## AlAuTi [#107]
DFT (PBEsol) results
formation enthalpy: -0.47 eV/atom

## AlTi$_2$ [#139]
DFT (PBEsol) results
density of states N(E) averaged over approximately E$_F$ ± 0.4 eV: 0.911 states/eV per atom

## (11$\bar{2}$0)-oriented SnPbSSe surface [#160], film thickness 10.5 Å
r²SCAN+rVV10 results
remark: doubtful: the cells may differ in a second way, such as a distortion that only some of them made, so their differences needn't come from the stated change
valence band maximum below the vacuum level: 4.45 eV

## (11$\bar{2}$0)-oriented ZrLi$_2$F$_6$ surface [#162], film thickness 5.0 Å
DFT (PBEsol) results
valence band maximum below the vacuum level: 8.59 eV

## W2SO5 [P4mm]
revTPSS results
remark: doubtful
hole effective mass (harmonic mean over directions): 1.318 m_e

## (101)-oriented Mo$_5$W$_4$Ta surface [#123], film thickness 12.4 Å
HSE06 hybrid DFT results
work function: 3.89 eV

## BiRhMg$_2$O$_6$ [#146], Bi$_\text{Mg}^{0}$ defect (site 2 of 2), 40-atom simulation cell
r2SCAN meta-GGA results
average outward movement of the atoms coordinating the defect site: 0.123 Å
maximum host-atom displacement Δr$_{max}$: 0.278 Å

## MgNi2In4 [R-3m]
MACE-MPA-0 (machine-learned potential) results
remark: without LO-TO splitting
ω$_{max}$(Γ): 252 cm^-1

## (010)-oriented CuAuBa$_2$ surface [#38], film thickness 11.3 Å
HSE06 hybrid DFT results
calculated band gap: 0.00 eV

## SnNi$_4$Y$_2$Ge$_3$ [#115]
r²SCAN-L results
density of states N(E) averaged over approximately E$_F$ ± 0.4 eV: 0.565 states/eV per atom

## CdO [P63/mmc], (0001) surface, 9.5 Å film
DFT (PBEsol) results
surface energy σ: 0.56 J m⁻²
experiment: CdO (Fm-3m): mean surface energy = 0.5 J/m² (rough surface enthalpy from heat of dissolution of powder, heat of solution calorimetry)

## Sn$_2$VS$_6$ [#148], 2D sheet, 2L
HSE06+D3(BJ) results
density of states N(E) averaged over approximately E$_F$ ± 0.2 eV: 0.222 states/eV per atom

## AlInLa [#62], In$_\text{La}^{0}$ defect, 24-atom simulation cell
HSEsol results
density of states N(E) averaged over approximately E$_F$ ± 0.4 eV: 0.516 states/eV per atom

## GaMnGe [#129], vanadium dopant on a Mn site, 1 out of 8
r2SCAN meta-GGA results
remark: doubtful: it includes the strain energy of another functional's geometry
energy of substitution: -0.81 eV

## Al$_8$Ru, film, in (100) orientation,, around 13 Å thick, {110} surface in the parent cubic setting, substitutional Ti on the outermost Al sites
r2SCAN meta-GGA results
density of states N(E) averaged over approximately E$_F$ ± 0.2 eV: 0.639 states/eV per atom
spin polarization ratio near the Fermi energy: 4.35 %
largest single-site spin moment (m$_{max}$): 1.107 μB

## (100)-oriented FeScSi surface [#129], film thickness 7.8 Å
r2SCAN meta-GGA results
remark: doubtful
work function: 4.05 eV